At the DFT-r2SCAN level, γ-MoC (space group P-6m2) shows an orientation-averaged linear CTE (1000 K) of 5.7 ×10⁻⁶ K⁻¹ and an orientation-averaged linear CTE (1300 K) of 5.8 ×10⁻⁶ K⁻¹.
At the DFT-HSE06 level, hexagonal Nd3FeGaSe7 (space group No. 173) shows an ε∞ of 7.70, an optical index n of 2.77, a n_max − n_min of 0.034, a R (below Eg) of 0.221 and an electronic dipole polarizability of 49.4 Å³ per formula unit.
According to DFT-r2SCAN, rhombohedral RbTmO2 (space group No. 166) (for T = 300 K) has a phonon thermal conductivity along the a axis of 11 W/m-K, a phonon thermal conductivity along b of 11 W/m-K and a lattice thermal conductivity along [001] of 5.1 W/m-K.
According to r²SCAN and r²SCAN+rVV10, Mg3CdTe4 (space group P-43m) has an ε∞ of 5.49, an ionic dielectric constant of 2.42, an optical index n of 2.34, a n_max − n_min of 0.000, a R (below Eg) of 0.161 and an electronic dipole polarizability of 38.5 Å³ per formula unit.
According to DFT-r2SCAN, orthorhombic CaCo2Ga3 (space group No. 63) has a first moment of the normalized calcium partial phonon density of states of 151 cm-1, a first moment of the normalized cobalt partial phonon density of states of 192 cm-1 and a first moment of the normalized gallium partial phonon density of states of 161 cm-1.
According to r²SCAN+rVV10, rhombohedral CsPt2Se3 (space group No. 166) (for T = 600 K) has a median group speed of heat-carrying modes in the direction of best heat conduction of 1.2 km/s and a κ-weighted median phonon lifetime for transport along the most conductive direction of 6.4 ps.
At the r²SCAN+U level, olivine-type CoPO4 (for T = 300 K) shows a phonon frequency below which 50% of the heat is carried for a grain size of 100 nm of 92 cm-1 and a phonon frequency below which 90% of the heat is carried for a grain size of 100 nm of 209 cm-1.
At the DFT-HSE06 level, the 2p3/2 core orbital of calcium in monoclinic CaV2O6 (space group No. 12) shows an EB measured from E_VBM of 342.50 eV.